First-principles data

According to DFT-PBEsol, a neutral P vacancy in CaTiP2O8 in C2/m (36-atom cell, from the pure elements) has a formation energy of 10.41 eV.
According to PBEsol+DMFT, Sb substituting for Ta (site 2 of 2) in Ta3CrSe8 in P-6m2 (1 in 9) (remark: not the ground state) has a largest lasting moment of a d shell in the paramagnet of 2.680 μB and a largest instantaneous moment of a d shell of 3.088 μB.
According to DFT-PBEsol, Sb-site Bi (7-fold site) in monoclinic Ba₅Sb₄ in P2₁/c, no. 14 (substituted fraction x = 1/16) has a substitution energy of 0.28 eV.
According to PET-OMAD-S (machine-learned potential), K4InBr2Cl3 in C2/m has a formation energy of -1.68 eV/atom.
According to DFT-r2SCAN, monoclinic Hf₃N₈ScWY₂ in C2/m, no. 12 has a density of 9.173 g/cm³, a mean distance to the nearest neighbour of 2.192 Å, a lattice constant a of 11.02 Å, a lattice constant b of 6.422 Å, a lattice constant c of 6.520 Å and a β of the conventional cell of 124.2 °.
According to DFT (LDA), a neutral vacant I site in rhombohedral HHfITe in R3m, no. 160 (28-atom supercell, referenced to the pure elements) (remark: doubtful: it includes the strain energy of another functional's geometry) has a formation energy of 3.40 eV.
At the DFT-r2SCAN level, Mo-site Hf (next to 9 Ge) in monoclinic Ge₇Mo₃SiTa in Pm, no. 6 (substituted fraction x = 1/6) shows a lattice constant a of 6.395 Å, a lattice constant b of 3.462 Å, a lattice constant c of 8.724 Å, a mean distance from the doped site to its 9 nearest neighbours of 2.755 Å and a change in volume per atom of 2.149 %.
At the rMS-RPBEl level, trigonal CaHf₉Mg₂N₃ in P3̄m1, no. 164 shows a density of states within about 0.4 eV of the Fermi level of 0.595 states/eV per atom.
According to DD-RSH-CAM, Te substituting for Zn in ZnAl2O4 spinel in Fd-3m (1 in 8) has a theoretical widest gap near the Fermi level of 4.460 eV and a theoretical gap between filled and empty levels of 4.460 eV.
According to DFT-r2SCAN, a neutral vacant Ta site in tetragonal PtRu₂Ta in P4/mmm, no. 123 (32-atom supercell, referenced to the pure elements) has a formation energy of 5.01 eV.
According to DFT-r2SCAN, Zr substituting for Ti (8-fold site) in Ti5NiSb3 in P63/mcm (1 in 20) has a lattice constant a of 8.176 Å, a lattice constant c of 5.453 Å, a mean distance from the doped site to its 8 nearest neighbours of 2.890 Å and a change in volume per atom of 1.111 %.
According to DFT-r2SCAN, Se-site Cl (site 1 of 4) in monoclinic Ag₂CdSe₄Sn in Pm, no. 6 (doped with 25% chlorine) has a theoretical gap between filled and empty levels of 0.000 eV.